Crystal, Theory, Remark, νTO(Γ) [cm^-1]
zircon-type O4PTm, revPBE, the highest polar mode's, 1003